| compound | symmetry | theory | calculated electronic band gap [eV] |
|---|---|---|---|
| Ba$_8$Ag$_2$Sn | P1 | DFT (r2SCAN) | 0.0 |